| compound | symmetry | system | theory | remark | solution energy relative to the elemental solute [eV] |
|---|---|---|---|---|---|
| orthorhombic CaMg₂Au | Cmcm | dilute solid solution of lanthanum | DFT-r2SCAN | it replaces Ca; with a chemical potential of -0.42 eV for the replaced atom | -0.53 |